Computed values

When the band of the antisymmetric N-H stretch of hydrogen-bonded NH2 bonded to Si (one mode per cell) at the reacting site before the step N-H* + SiMe3(NMe2) → N-SiMe3* + HNMe2 on amorphous Si₃N₄ with 4.3 NH₂/nm² and 4.3 NH/nm² (supercell cross-section 1.2 nm²) is calculated with PBEsol (remark: not checked against measurements; one small patch, and a learned potential made the glass; rough, from few k-points), the total in-plane IR intensity per cell (both components added) is 94 km/mol.
We ran PBEsol on the band of the O-C stretch of CH3 bonded to O (mixed with the Si-O stretch of O bonded to C and Si; 3 modes per cell) at the reacting site after the step O-H* + Si(nPr)(OMe)3 → O-Si(OMe)3* + C3H8 on OH-terminated amorphous SiO₂ (4.1 OH nm⁻²) (supercell cross-section 1.5 nm²) (remark: not checked against measurements; one small patch, and a learned potential made the glass; the product may have lower forms; rough, from few k-points) and found that its total in-plane IR intensity per cell (both components added) is 890 km/mol.
When the band of the antisymmetric deformation of CH3 bonded to N (4 modes per cell) at the reacting site after the step SiMe3(NMe2) → SiMe3* + NMe2* on clean silicon (100) surface with p(2×2) dimer buckling (supercell cross-section 1.2 nm²) is calculated with r²SCAN+rVV10 (remark: not checked against measurements; the product may have lower forms), the per-cell infrared absorption intensity for light polarized normal to the surface is 5.7 km/mol.
When the band of the bend of OH bonded to Ga and In (the higher in wavenumber of 2 such; one mode per cell) at the reacting site before the step O-H* + HfCl4 → O-HfCl3* + HCl on OH-terminated amorphous InGaZnO₄ (6.9 OH nm⁻²) (supercell cross-section 1.2 nm²) is calculated with PBEsol (remark: not checked against measurements; one small patch, and a learned potential made the glass), the per-cell infrared absorption intensity for light polarized normal to the surface is 5.5 km/mol.
We ran rev-vdW-DF2 on the band of the bend of OH bonded to two Hf (the 3rd highest in wavenumber of 4 such; one mode per cell) at the reacting site after the step (O)2HfCl2* + H2O → (O)2HfCl(OH)* + HCl (earlier: HfCl4 binds at O-H and loses Cl as HCl, then the grafted group loses Cl as HCl to another O-H) on hydroxylated monoclinic HfO₂(1̄11) with terminal and bridging OH densities of 2.3 and 2.3 nm⁻² respectively (supercell cross-section 1.3 nm²) (remark: not checked against measurements; the product may have lower forms) and found that its per-cell infrared absorption intensity for light polarized normal to the surface is 1.1 km/mol.